We ran GFN1-xTB (tight binding) on cubic B4SbN3 (P-43m, cubic) and found that its theoretical energy band gap is 1.1 eV.